DFT results

r2SCAN+rVV10 run on oxygen-deficient ferroelectric o-phase Hf0.5Zr0.5O2 (Pca2_1), uncompensated, O-site vacancy fraction 3.12%, (001) film at -2% biaxial strain, one quasi-random Hf16Zr16O62 cell, single domain, axis 1 the long one and 3 along the polarization as counted from fluorite finished: clamped-ion piezoelectric constant e33 = 0.69 C/m², internal-strain part of the piezoelectric constant e33 = -1.97 C/m², clamped-ion elastic constant C33 = 437 GPa